First-principles data

CrAs2F (space group P-1)
functional: r²SCAN
unscreened plasma frequency: 2.46 eV
vF,rms: 4.53 ×10⁵ m/s
electrical resistivity times electron MFP: 39.2 ×10⁻¹⁶ Ω m²
minimum plasma frequency: 1.70 eV
largest principal value of ωp: 3.34 eV
product of bulk resistivity and mean free path (ρ0λ) along the optimal axis: 22.6 ×10⁻¹⁶ Ω m²

MnRhSbO6 (space group C2/c, No. 15)
functional: r²SCAN+U
unscreened plasma frequency: 1.21 eV
vF,rms: 1.38 ×10⁵ m/s
electrical resistivity times electron MFP: 51.0 ×10⁻¹⁶ Ω m²
minimum plasma frequency: 1.05 eV
largest principal value of ωp: 1.33 eV
product of bulk resistivity and mean free path (ρ0λ) along the optimal axis: 46.7 ×10⁻¹⁶ Ω m²

Y3CTe (space group Cmcm, No. 63)
functional: r²SCAN
unscreened plasma frequency: 2.15 eV
vF,rms: 3.05 ×10⁵ m/s
electrical resistivity times electron MFP: 33.9 ×10⁻¹⁶ Ω m²
minimum plasma frequency: 1.53 eV
largest principal value of ωp: 2.84 eV
product of bulk resistivity and mean free path (ρ0λ) along the optimal axis: 19.8 ×10⁻¹⁶ Ω m²

Ba6IrTe2I3 (space group C2/m, No. 12)
functional: r²SCAN+rVV10
unscreened plasma frequency: 0.48 eV
vF,rms: 1.06 ×10⁵ m/s
electrical resistivity times electron MFP: 247 ×10⁻¹⁶ Ω m²
minimum plasma frequency: 0.15 eV
largest principal value of ωp: 0.69 eV
product of bulk resistivity and mean free path (ρ0λ) along the optimal axis: 131 ×10⁻¹⁶ Ω m²